Computed values

VPt3S3Se5 (space group P3m1); rVV10+SOC; electronic DOS in a window of about ±0.4 eV centered on the Fermi energy 0.375 states/eV per atom; largest local magnetic moment (spin contribution) 1.363 μ_B; maximum magnitude of the site-projected orbital moment 0.039 μ_B
WFeIr2 (space group P4/mmm); r2SCAN; formation energy -0.08 eV per atom